First-principles data

O/Pd(111) after exposure to 300 L of O<sub>2</sub> at 600 K was studied in r2SCAN (VASP), where its differential adsorption energy ΔE<sub>diff</sub> of the last O adatoms equals -1.59 eV and its E<sub>ads</sub>,avg(O) equals -1.60 eV.

Within DFT-r2SCAN, the Σ11(113) molybdenum grain boundary doped with interstitial carbon (site 1) and with the host atom removed from its largest-volume site is found to have a segregation energy per defect of -1.41 eV and a GB expansion e<sub>GB</sub> of 0.813 Å.

Within r2SCAN (CP2K, on a learned potential's structure, mesh ang: 28, transmission mesh ang: 130), the Ru (21-30) grain boundary (structure 2) is found to have a grain boundary specific resistivity of 1.043 fΩ m².

Within a tunnelling model on HSE06 + SOC, B substituting for Si in plane 5 (site 1, 4 Si neighbors) at the a-Ti<sub>0.50</sub>Si<sub>0.50</sub>/Si interface, sample 26 is found to have a decimal logarithm of the specific contact resistivity in ohm cm² of -9.20.

Within r2SCAN (our DFT code, on a learned potential's structure, mesh ang: 32), a Σ5(310) grain boundary in molybdenum with sulfur segregated to interstitial site 1 is found to have a segregation energy per defect of -2.78 eV.

a Σ = 3 (112) boundary in copper with the atom at its crowded site removed was studied in DFT-r2SCAN, where its GB expansion e<sub>GB</sub> equals 0.125 Å and its grain boundary specific resistivity equals 0.108 fΩ m².

Within ωB97M-V (Psi4, def2-TZVPD, basis: def2-QZVPPD), the molecule with the structural formula (H<sub>3</sub>C)<sub>3</sub>Si-OCH<sub>3</sub> is found to have an energy of reaction with the CF radical of -3.305 eV.

chemisorbed O on 1 ML of Re on Ir-covered Pd(111) strained by -4.9% was studied in the mean of r2SCAN and BEEF-vdW, where its ΔE<sub>ads</sub>(O, θ = 1/4 ML) equals -3.07 eV, its adsorption energy of oxygen on increasing the coverage from 1/4 to 1/2 ML equals -2.99 eV, its E<sub>ads</sub>(O) from 1/2 to 1 ML equals -2.71 eV, its ΔΦ at 1/4 ML equals 0.06 eV, its ω<sub>⊥</sub> of adsorbed O at θ = 1/4 ML equals 569 cm⁻¹ and its ΔE for exchanging the top two layers in the presence of oxygen equals 0.62 eV/atom.

As hopping along Se(for Si³⁺)-O-Si⁴⁺ at a Si(110)/SiO2 interface, model A (across 6: Si-O-Si 131°) was studied in r2SCAN (VASP, relaxed, arrangements: 3, force limit: 0.025, spin orbit: False), where its reaction energy ΔE for the diffusion step equals -1.01 eV.

Within DFT-r2SCAN, a Σ3 (110) twist grain boundary in Cu with O at interstitial site 1 is found to have a segregation energy per defect of -0.77 eV and a GB expansion e<sub>GB</sub> of 0.474 Å.

Within DFT-r2SCAN, a Σ13(320) grain boundary in Mo with C for its roomy atom and S for its tight atom is found to have a segregation energy per defect of -1.90 eV, a γ<sub>GB</sub> of 0.26 J m⁻², a GB expansion e<sub>GB</sub> of 0.844 Å and a grain boundary specific resistivity of 1.044 fΩ m².

In substituting for Si in plane 4 (site 1, 4 Si neighbors) at the a-Ti<sub>0.50</sub>Si<sub>0.50</sub>/Si interface, sample 11 was studied in HSE06 + SOC, where its dopant segregation energy referenced to the bulk equals -0.95 eV and its change in electron barrier height (ΔΦ<sub>B</sub>,n) equals 0.456 eV.

a (11-22) grain boundary in Ru with S in hole 1 and O in hole 3 was studied in r2SCAN (CP2K, on a learned potential's structure, mesh ang: 28, transmission mesh ang: 130), where its grain boundary specific resistivity equals 0.849 fΩ m².

Within CCSD(T) (Psi4, basis: cc-pV(T+d)Z), the CCl(NH<sub>2</sub>) + H<sub>3</sub>Si–SiH<sub>2</sub>CH<sub>3</sub> insertion reaction is found to have a ΔE‡ for insertion of 37.42 kJ/mol.

Within ωB97M-V (Psi4, def2-TZVPD, basis: jul-cc-pV(5+d)Z), the molecule with the structural formula (HO)<sub>3</sub>Si-OH is found to have a BDE(Si–O) of 5.941 eV.

Within r2SCAN (VASP), O/Pt(1 ML)/Ir(111) (3 L O<sub>2</sub> dosed at 400 K) is found to have a differential adsorption energy ΔE<sub>diff</sub> of the last O adatoms of -0.73 eV and an E<sub>ads</sub>,avg(O) of -0.66 eV.